Computed values

formula & space group & system & theory & remark & result \\
\hline
TaPt$_{3}$Se$_{8}$ & P2/m & - & PBE+D3(BJ) & - & volume 21 Å³/atom \\
BaSrCrBiS$_{6}$ & F-43m & - & PBE & - & energy of formation -0.9 eV/atom \\
Sn$_{2}$GeC & P3m1 & - & WC & - & mean Fermi velocity 4.180 10⁵ m/s \\
Zn$_{2}$Cd$_{4}$SeTe$_{5}$ & Pmm2 & - & PBEsol & - & hole mass (harmonic mean over directions) 0.145 m_e; shear modulus (Hill average) 16.94 GPa; Young's modulus (Hill average) 45.27 GPa; Poisson's ratio (Hill average) 0.336; longitudinal speed of sound in a polycrystal 3.444 km/s \\
MnCoPdNi & Pmm2 & - & PBE & - & lattice constant a 2.683 Å; lattice constant b 3.606 Å; lattice constant c 5.304 Å; density 9.028 g/cm³; mean distance to the nearest neighbour 2.499 Å; shortest distance from Pd to its first shell of neighbours 2.572 Å \\
SrAg$_{2}$ZrSn$_{2}$ & R3m & (0001)-plane biaxial strain: -0.8% & PBEsol & - & volume 25 Å³/atom \\
MoS2 & - & sheet, +1.6% uniaxial strain in its plane, at right angles to a shortest lattice vector & PBEsol & without LO-TO splitting & top optical phonon 469 cm-1 \\
nickel disilicide & Fm-3m & - & PW91 & - & density of states within about 0.2 eV of the Fermi level 0.305 states/eV per atom; mean Fermi velocity 6.905 10⁵ m/s; shear modulus (Hill average) 46.38 GPa; Young's modulus (Hill average) 125.5 GPa; elastic constant C11 178.2 GPa; elastic constant C12 124.7 GPa \\
MgScS$_{2}$I & I-4m2 & - & PBE & doubtful; without LO-TO splitting & top optical phonon 478 cm-1 \\
Ga$_{2}$BP$_{3}$ & P3m1 & pressurized to 1.5 GPa & HSE06 & - & computed smallest direct gap 1.780 eV \\
FeIr$_{2}$Ni & P-6m2 & - & PBEsol & - & mean Fermi velocity 3.261 10⁵ m/s; spin polarisation near the Fermi level 33.06 %; largest spin moment on one atom 1.695 μB; Drude plasma energy (mean over directions) 6.054 eV; Drude plasma energy (in the basal plane) 6.571 eV; Drude plasma energy (along c) 4.856 eV \\
Zn3SSe2 & P3m1 & -0.5% uniaxial strain along [1-100] & Stillinger-Weber (force field) & - & volume 22 Å³/atom \\